dimanganese nitride (Mn₂N) in P3̄1m, #162, O dopant on a N site (O(N)) (site 1 of 2), 1 out of 9 by GGA-PBEsol -> substitution energy E_sub 0.0 eV
BiCa₂SbO₆ in R3, #146, Sn dopant on a Bi site (Sn(Bi)), 1 out of 4 by HSE -> computed maximum gap around the Fermi energy 1.585 eV, computed energy separation between the highest filled and lowest empty states 0.926 eV, total magnetization of the cell 1 Bohr magnetons, highest spin moment of any atom 0.364 Bohr magnetons
InTi₃ in Pm3̄m, #221, neutral Ti vacancy (V(Ti)), in the indium-rich limit, using a cell of 32 atoms by PET-OMat-S (machine-learned potential) -> formation energy E_f 1.6 eV
PtVMn₄C₂ in Immm, #71 by HSE -> mean density of states in a window of roughly ±0.4 eV centred on EF 0.492 states/eV per atom
tetragonal antiperovskite Li₂HOCl, atomically thin sheet, 3 layers thick by r²SCAN+D3(BJ) -> computed electronic band gap 0.0 eV
InSiTe3 in C2/m by r²SCAN+D3(BJ) -> mean atomic volume 32 Å³ per atom
AgSr₂GeSi₂ in Fmmm, #69, Ga dopant on a Si site (Ga(Si)), 1 out of 8 by LDA (remark: doubtful: it includes the strain energy of another functional's geometry) -> substitution energy E_sub 0.1 eV
magnesium zirconium trioxide (MgZrO₃) in I4/mcm, #140 by r²SCAN -> mean atomic volume 12 Å³ per atom
Pd₆Pt₃AlLi₂ in C2/m, #12 by r²SCAN -> ρ_calc 12.17 g cm⁻³, mean nearest-neighbour distance 2.704 Å, lattice parameter along the a axis 9.437 Å, b 5.471 Å, unit cell dimension c 6.682 Å, lattice angle β of the conventional cell 90.40 °
(100)-oriented Cd₄BeTe₅ surface in Imm2, #44, 4.4 Å slab by HSE -> ionisation energy 6.0 eV
VCrCsCl₆ in P312, #149 by SCAN+rVV10 -> highest spin moment of any atom 3.014 Bohr magnetons
VNb₂TaN₄ in P3m1, #156 by optB88-vdW -> mean density of states in a window of roughly ±0.4 eV centred on EF 0.174 states/eV per atom